{"formula": "L12 MnNi3", "case": "Mn 2p photoelectron line, reference: ferromagnetic MnP, in space group 62", "xc": "DFT-r2SCAN", "binding energy from the Fermi level [eV]": 638.48, "binding energy shift [eV]": -0.22, "initial state part of the shift [eV]": -1.08, "screening part of the shift [eV]": 0.87}
{"formula": "Sc2MgGa2", "sg": "P4/mbm", "case": "Mg 2p3/2 core level", "xc": "DFT-HSE06", "binding energy from the Fermi level [eV]": 49.06}
{"formula": "CGaTi2 MAX phase", "case": "C 1s photoelectron line, reference: graphite, in space group 194", "xc": "DFT-r2SCAN", "binding energy from the Fermi level [eV]": 281.63, "binding energy shift [eV]": -2.77, "initial state part of the shift [eV]": -1.61, "screening part of the shift [eV]": -1.16}
{"formula": "theta-Ni2Si", "sg": "P63/mmc", "case": "Si 2p core level, reference: silicon, in space group 227", "xc": "DFT-r2SCAN", "binding energy from the Fermi level [eV]": 99.56, "binding energy shift [eV]": 0.77, "initial state part of the shift [eV]": 1.00, "screening part of the shift [eV]": -0.23}
{"formula": "Fe3Al2Si4", "sg": "Cmcm", "case": "Si 2p core level, reference: silicon, in space group 227", "xc": "DFT-r2SCAN", "binding energy from the Fermi level [eV]": 99.52, "binding energy shift [eV]": 0.73, "initial state part of the shift [eV]": 0.86, "screening part of the shift [eV]": -0.12}
{"formula": "B6Co12Sc", "sg": "R-3m", "case": "Sc 2p photoelectron line, reference: scandium, in space group 194", "xc": "DFT-r2SCAN", "binding energy from the Fermi level [eV]": 399.42, "binding energy shift [eV]": 1.12, "initial state part of the shift [eV]": 1.15, "screening part of the shift [eV]": -0.03}
{"formula": "AlBiTi6", "sg": "Amm2", "case": "Bi 4f photoelectron line, reference: bismuth, in space group 166", "xc": "DFT-r2SCAN", "binding energy from the Fermi level [eV]": 157.03, "binding energy shift [eV]": 0.03, "initial state part of the shift [eV]": 0.08, "screening part of the shift [eV]": -0.05}
{"formula": "Co4Fe3", "sg": "R-3m", "case": "Fe 2p photoelectron line, reference: LaFePO, in space group 129", "xc": "DFT-r2SCAN", "binding energy from the Fermi level [eV]": 707.86, "binding energy shift [eV]": 1.06, "initial state part of the shift [eV]": 0.78, "screening part of the shift [eV]": 0.28}
{"formula": "D03 CoFe3", "sg": "Fm-3m", "case": "Fe 2p photoelectron line, reference: LaFePO, in space group 129", "xc": "DFT-r2SCAN", "binding energy from the Fermi level [eV]": 707.13, "binding energy shift [eV]": 0.33, "initial state part of the shift [eV]": 0.02, "screening part of the shift [eV]": 0.31}
{"formula": "1T-Te2Ti", "case": "Te 3d photoelectron line, reference: NiTe2, in space group 164", "xc": "DFT-r2SCAN", "binding energy from the Fermi level [eV]": 572.11, "binding energy shift [eV]": -0.51, "initial state part of the shift [eV]": -0.91, "screening part of the shift [eV]": 0.39}
{"formula": "NOTi2", "sg": "P4/mmm", "case": "N 1s photoelectron line, reference: TiN, in space group 225", "xc": "DFT-r2SCAN", "binding energy from the Fermi level [eV]": 397.37, "binding energy shift [eV]": 0.20, "initial state part of the shift [eV]": 0.21, "screening part of the shift [eV]": -0.01}
{"formula": "AlRhTh", "sg": "P-62m", "case": "Rh 3d photoelectron line, reference: rhodium, in space group 225", "xc": "DFT-r2SCAN", "binding energy from the Fermi level [eV]": 307.18, "binding energy shift [eV]": -0.02, "initial state part of the shift [eV]": -0.43, "screening part of the shift [eV]": 0.41}